| Crystal | Symmetry | Case | Theory | Remark | Result |
|---|---|---|---|---|---|
| diffusion of the Al vacancy along the coincidence interface of Al3Sc(111) with Ru(0001) | - | commensurate 3:13 supercell, rotated 16.1°, with Ru strained 2.7%/2.7% | r²SCAN | this method missed its lab check; an idealized interface | E_seg relative to the same defect in bulk Al3Sc (negative = bound) -0.03 eV |
| interstitial carbon at the coincidence boundary between the (110) face of tetragonal MoSi2 and the Ti-terminated TiN(111) surface | - | preferred interstitial site, one solute in every 0.71 nm², 4:9 surface cells coincident, 0.1° twist, TiN lattice strained by 0.9% and 0.6% | r²SCAN | not checked against measurements; an idealized interface, with no sites tried inside the TiN | ΔE for moving the solute from an interstitial site in bulk MoSi2 to the segregation site (negative = downhill) -3.80 eV |
| bare TiN(100) surface | - | WF6 adsorbed on a full inhibitor layer of butanethiol (bound by BuSH → C4H9S* + ½ H2; 5.6 per nm²), cell footprint 1.78 nm², gas pressure set to 10 Pa | transition-state theory on optB88-vdW//r²SCAN+rVV10 | not checked against measurements; its electronic state is in doubt; the reference layer relaxed to a lower form; with estimated vibrations | log10(equilibrium coverage) of the molecularly adsorbed species at 400 °C, as a fraction of sites and with reactions neglected -8.3 |
| polar orthorhombic (Pca21) ZrO2 with La on 6.25% of the cation sites, Gd on 6.25% of the cation sites and compensating vacancies on 3.12% of the O sites | - | stress-free, one quasi-random Zr28La2Gd2O62 cell, single domain, axis 1 the long one and 3 along the polarization as counted from fluorite | r²SCAN+rVV10 | the polar phase is strongly distorted; functionals disagree widely | clamped-ion piezoelectric stress constant e33 0.46 C/m2; internal-strain contribution to the piezoelectric constant e33 -0.33 C/m2 |
| cubic Si | Fd-3m | brittle cleavage along a (111) sheet of Pb solutes occupying Si lattice sites, lead sheet concentration 1.95/nm², equivalent to 1 in every 4 primitive planar cells, neutral supercell, to be split at an interlayer distance of 2.36 Å, Pb in the still intact crystal | r²SCAN | - | Pb Bader charge -0.22 e; nearest Pb–Si separation 2.539 angstrom; out-of-plane expansion at the sheet 0.14 angstrom |
| cubic CuZn | Pm-3m | shear displacement of 1/2[11-1] across the (112) slip plane | RPBE on r²SCAN geometries | not checked against measurements | unstable stacking energy, atoms relaxed only perpendicular to the fault plane 366 mJ/m²; generalized stacking fault energy (GSFE) at the end of the slip path, relaxed only normal to the fault plane 111 mJ/m² |
| Ir(111), with a quarter layer of O in fcc hollows (2×2) | - | P atom (bonded to 3 H, and to Ir of the surface) of intact adsorbed PH3, coverage 0.98 per nm² | r²SCAN ΔSCF on r²SCAN+rVV10 geometries | its lab check passed, but had no case like this; at best metastable, as a reacted form is lower | P 2p3/2 core-level binding energy (CLBE, Fermi-level reference, aligned to one measured peak) 130.67 eV |
| Al | Fm-3m | interstitial H, under 1 bar of H2, if no compound forms | PBEsol on rescaled r²SCAN geometries | - | log₁₀ c_eq (dissolved H atoms per host atom, T = 100 °C) -12.0; log₁₀ c_eq (dissolved H atoms per host atom, T = 400 °C) -7.9; log₁₀ c_eq (dissolved H atoms per host atom, T = 800 °C) -6.0 |
| monoclinic ZrO2(010) between TiN(001) electrodes with 5.5 more O per nm² | - | added Al atom (bonded to 5 O at 1.75 to 2.08 Å; 3.4 Å into the monoclinic ZrO2(010) from the electrode's outer plane) at Al on Zr's site (3.4 Å into the monoclinic ZrO2(010) from the electrode's outer plane) in a stack | r²SCAN ΔSCF | atoms' shifts narrowly missed their lab check; one small model of the interface; includes a wider rearrangement of the stack; atoms move off their sites; the oxide's binding energies are probably too high | Al 2p core-electron binding energy (CEBE) from the Fermi level, with one-line calibration to experiment 74.37 eV |
| a-SiO2 with an OH site density of 4.1 sites/nm² | - | reaction O-[C6H15Si]* + MoO2Cl2 → O-MoOCl2(O[C6H15Si])* at a full inhibitor layer of butyl(dimethylamino)dimethylsilane (bound by SiMe2(nBu)(NMe2) + H* → SiC6H15* + C2H7N; 2.1 per nm²), less one molecule per cell,, 1.45 nm² of surface per supercell | r²SCAN+rVV10 | an unconfirmed saddle; one patch of a glass that a learned potential made; the slab has a lower form | Bader charge of the reacting Si atom at the transition state 2.99 e; Bader charge of the reacting Mo atom at the transition state 2.56 e |
| F2 adsorbed on hydroxylated rutile SnO2(110), with 4.7 terminal OH and 4.7 bridging OH per nm² | - | coverage 0.78 per nm², reacted: split into OHF (with OH from the surface, unbound) and F (on Sn), 1 F-F bond opened | r²SCAN+rVV10 | not checked against measurements; depends on the slab's thickness; other products may be lower | adsorption energy with surface reaction, referenced to the gas-phase molecule (exothermic negative) -2.11 eV |
| 3rd TS for Si-Ge cleavage with OH⁻(aq) as the etching species and the SiH2(OH)-GeH3 cluster standing in for SiGe | - | 3 further explicit waters, etchant at 1 mol/L, associative path; at this point: H transfer | ωB97M-V/SMD//B3LYP-D4 | - | central Si atomic charge (IAO) 1.35 e; intrinsic atomic orbital (IAO) charge of the departing germanium -0.08 e |
| electron-impact cracking of GeFBr2 gas to GeBr2⁺ + F + 2e⁻ | - | - | PBE0-D3(BJ)//ωB97X-D3(BJ) | not checked against measurements | 0 K thermochemical limit for the reaction 12.77 eV |
| gallium zinc oxide (amorphous, 1 Ga per 2 Zn) | - | Ga atom (with a share of the trapped electrons; neighbours O at 1.88, 1.90 and 1.97 Å; nearest metal Zn at 2.39 Å; 3.44 Å from the defect) at an O vacancy holding one H (charge -1; as H on metal; the missing O was bonded to 2 Ga and 2 Zn; nearest metals Ga at 1.8 Å, Zn at 2.6 Å, Zn at 2.8 Å, Zn at 3.3 Å and Zn at 3.4 Å) | LAK on r²SCAN geometries | such values missed their lab check; a learned potential made the glass; metals trap two of the electrons, and in HSE06 such forms are almost never as stable as charge +1; includes a lasting rearrangement of the glass | C_Q (e²qQ/h) of ⁷¹Ga -25.5 MHz; EFG tensor asymmetry 0.60 |
| reaction Al(N(CH3)2)2* → Al(N(CH3)2)* + N(CH3)2* on Al-terminated RuAl(100) | - | - | r²SCAN+rVV10//rev-vdW-DF2 | this method puts whole depositions too far uphill | reaction energy E_rxn, non-interacting separate adsorbates 0.81 eV |
| gas-phase DEA reaction TaH2F2 + e⁻ → TaHF2 + H⁻ | - | - | PBE0-D3(BJ)//ωB97X-D3(BJ) | not checked against measurements; a ground state's spin is unsure | 0 K thermochemical limit for the reaction 2.34 eV |
| gaseous TaCl4(NEt2) | - | name: tetrachloro(diethylamido)tantalum | binary-encounter-Bethe (BEB) theory on Hartree-Fock orbitals with an ωB97M-V threshold | not checked against measurements; Hartree-Fock's electronic state may differ from DFT's | peak electron-impact total ionization cross section (TICS) 27.6 Å²; peak position of the electron-impact ionization cross section 75 eV |
| H3O⁺-mediated Si–N bond hydrolysis in Si(OH)3–NHBH2 (SiBN cluster model) in aqueous solution | - | extra explicit waters: 3, etchant: 1 M, mechanism: associative | DLPNO-CCSD(T)/CBS//B3LYP-D4 plus ωB97M-V/SMD solvation | this method missed its lab check; probably too high, as the hydronium must stay beside the bond; ωB97M-V's Si-N barriers are far below those from measured etch rates | ΔG‡(25 °C, largest rise from reactants or any earlier minimum) 90.4 kJ/mol; log10 of the Eyring rate constant per bond (s⁻¹) at 25 °C and 1 M etchant -3.1 |
| (-111)-oriented monoclinic ZrO2 after surface hydroxylation (4.5 × 10¹⁴ OH/cm² in bridging sites) | - | Zr atom (in C9H17N2O3Zr; bonded to 2 N and 3 C, and to 2 O of the surface) of the adsorbed product of the step O-Zr(C5H5)(NMe2)2* + O3 → O-Zr(NMe2)2(C5H5O3)* (earlier: ZrCp(NMe2)3 binds at O-H and loses NMe2 as HNMe2), at a coverage of 0.75/nm² | PBEsol ΔSCF on r²SCAN+rVV10 geometries | its lab check passed, but had no case like this; its calibration, in a metal, may not carry over; the product may have lower forms; less sure for a transition metal in a compound | Zr 3d5/2 BE (vs. E_vac of the adsorbate-free surface, one-point calibration to experiment) 185.06 eV |
| Al–F bond cleavage (Al(CH3CH(CH2)CH3)3F* → Al(CH3CH(CH2)CH3)3* + F*) on the Al termination of γ-TiAl(110) | - | - | harmonic transition-state theory on rev-vdW-DF2 | this method missed its lab check on barriers; only an estimate, as no saddle converged | log10(k_f/s⁻¹) at 200 °C 1.5; log10(k_f/s⁻¹) at 300 °C 3.5; log10(k_f/s⁻¹) at 400 °C 4.9; 300 °C reverse rate constant per site at unit coverages, log10(k/s⁻¹) 9.8 |
| H2S adsorbed on amorphous Si3N4 with 4.3 NH2 and 4.3 NH per nm² | - | molecular adsorption, coverage 0.86 nm⁻² | RPA@PBEsol//r²SCAN+rVV10 | not checked against measurements; one small patch, and a learned potential made the glass; the surface is metastable, as it has a lower form | ΔE_ads (negative means binding) -0.32 eV |
| reaction Rh(acac)(CO)* → Rh(acac)* + CO* on Si-terminated MnP-type RhSi(011) (axes b < a < c) | - | acac: acetylacetonate | RPBE//rev-vdW-DF2 | - | barrier height from the adsorbed reactant to the transition state 0.84 eV |
| Sc3P | Pnma | r2SCAN structure, axes c < a < b | r²SCAN + Boltzmann transport with a constant mean free path | not checked against measurements | orbital contribution to the transverse MR ratio (3-axis avg., B·λ = 100 T·nm) 4.0 %; orbital contribution to the transverse MR ratio (3-axis avg., B·λ = 1000 T·nm) 100 %; orbital LMR at B × MFP = 100 T nm (mean of three axes) 1.6 %; orbital LMR at B × MFP = 1000 T nm (mean of three axes) 19 % |
| clean Si0.5Ge0.5(001) 2x1 | - | reaction PH3(g) → PH2* + H* (dissociative adsorption) at the two atoms of one dimer (bare Si and bare Si), slab model with a 2.46 nm² lateral cell | transition-state theory on RPBE//r²SCAN+rVV10 | r2SCAN+rVV10 missed its lab check on barriers; one random arrangement of the alloy | log10 of the rate constant in s⁻¹ from the adsorbed state at 800 °C 9.1; log10 of the rate constant in s⁻¹ from the adsorbed state at 1000 °C 9.6 |